First-principles data

TlNiBrCl2 [I4/mcm] was studied in r2SCAN+U+rVV10, where its density equals 5.87 g/cm³ and its energy above competing phases equals 56 meV/atom.